Calculations on Al₅Ag₃ (Amm2, orthorhombic) with r2SCAN+SOC yield a calculated band gap of 0.00 eV.

With hybrid DFT (HSE06), we obtain for Ru₂CaGeAs (I4mm, tetragonal) (under biaxial strain of +1% in the (100) plane, other dimensions fixed) a calculated band gap of 0.00 eV.

With DD-r2SCANH, we obtain for AlGaInAs₃ (Imm2, orthorhombic) (cell parameters taken from InGaAlP₃) a calculated band gap of 2.00 eV.

Calculations on Zr3TiS8 (R-3m) with r2SCANh yield a calculated band gap of 1.29 eV.

With DFT (r2SCAN), we obtain for InCaP (P3m1, trigonal) a calculated band gap of 0.75 eV.

Calculations on SbAsS3 (Pmn21) with PBEsol+D3 yield a calculated band gap of 1.10 eV. In experiments on SbAsS3 (amorphous), the optical gap is 1.93 eV (film, 298 K, indirect allowed Tauc fit, as-prepared, optical transmission).

With GW (G0W0@r2SCAN), we obtain for wurtzite MgSe (P63mc) (+2% biaxial strain in the (0001) plane) a calculated band gap of 4.24 eV. Experiment gives unstrained MgSe (zinc blende, F-43m) a band gap of 4.05 eV (300 K).

Calculations on HgCdBe₂Te₄ (I4̄, tetragonal) with DFT (PBEsol) yield a calculated band gap of 1.25 eV.

Calculations on AsTaO₄ (Cm, monoclinic) with DFT (PBEsol) yield a calculated band gap of 2.34 eV.

With DFT (r2SCAN), we obtain for SrCaTi2N4 (P4mm) a calculated band gap of 1.17 eV.

Calculations on Pb₃Sr₂GeSb₃As (Cm, monoclinic) with hybrid DFT (HSE06) yield a calculated band gap of 0.24 eV.

With r2SCAN+rVV10, we obtain for AlWMoTi₃ (I4/mmm, tetragonal) a calculated band gap of 0.00 eV.